Calculated properties

At the DFT-HSE06 level, tetragonal FeCoSi2 (P4/mmm) shows a net magnetization of 0.34 μB per atom.
At the LDA+U+SOC level, tetragonal Cs2SrMnI2Br4 (I4/mmm) shows a net magnetization of 0.50 μB per atom.
According to DFT (LDA), rhombohedral Sr2CuSi (R3m) (on the lattice of Sr2CuGa) has a net magnetization of 0.00 μB per atom.
At the r2SCAN+SOC level, trigonal EuMn2Sb2 (P3m1) shows a net magnetization of 1.39 μB per atom.